Calculated properties

[revPBE0] orthorhombic ZnGaNO (space group Pmc2₁), on the lattice of ZnAlNO: computed band gap = 3.7 eV
[DD-r2SCANH] orthorhombic RbCuO₂ (space group Cmcm): computed band gap = 4.4 eV
[HSE06 hybrid DFT] monoclinic Y₂ScN₂ (space group Cm): computed band gap = 0.0 eV
[PBEsol+D3(BJ)] MgZn5Te6 (space group Pmm2): computed band gap = 1.3 eV